Simulation summary

compound, functional, remark, result
amorphous Zn53Al24In23 oxide, r2SCAN+rVV10, a learned potential made the glass, 300 K min. thermal conductivity (Cahill-Pohl) 0.99 W/(m K); high-temperature limit of the Cahill-Pohl minimum thermal conductivity 1.1 W/(m K); longitudinal speed of sound 5.32 km/s; transverse sound velocity v_t 2.71 km/s
"amorphous Si-Mg-Sc-O-N (cation ratio Si:Mg:Sc = 56:32:12, N/(N+O) = 0.28)", DFT-r2SCAN, a learned potential made the glass, ΔE_form -2.445 eV/atom
amorphous W–Si (67 at.% W and 33 at.% Si), DFT-r2SCAN, a learned potential made the glass; this method failed its lab check, total thermal conductivity (300 K) 4.57 W/(m K); electronic thermal conductivity at 300 K 4.08 W/(m K); lattice thermal conductivity at 300 K 0.49 W/(m K)
"amorphous B–C (69 at.% B and 31 at.% C, ρ = 2.101 g/cm³)", r2SCAN+rVV10, a learned potential made the glass, calculated pressure -7.2 GPa